DFT results

With r2SCAN+rVV10, we obtain for In4GeSb2Te in I-42m a density ρ of 5.59 g cm⁻³, a ΔE vs. competing phases of 6 meV/atom and a cohesive energy per atom of 3.03 eV atom⁻¹.

With r2SCAN, we obtain for FeRh4Ga3 in P4/mmm a density ρ of 10.43 g cm⁻³, a ΔE vs. competing phases of -3 meV/atom, a cohesive energy per atom of 4.99 eV atom⁻¹ and an electronic density of states at the Fermi level N(E_F) of 0.27 per eV per atom.

Calculations on monoclinic Ba2Mo3O10 in #12 with r2SCAN+rVV10 yield a density ρ of 6.00 g cm⁻³, a ΔE vs. competing phases of 68 meV/atom, a cohesive energy per atom of 5.99 eV atom⁻¹ and an electronic density of states at the Fermi level N(E_F) of 0.03 per eV per atom.

Calculations on PbBiO2Br in I4mm with r2SCAN yield a density ρ of 8.46 g cm⁻³, a ΔE vs. competing phases of 14 meV/atom and a cohesive energy per atom of 3.75 eV atom⁻¹.